Li5In4 (space group P-3m1), (11-20) surface, 4.7 Å film
functional: r2SCAN
work function φ: 3.2 eV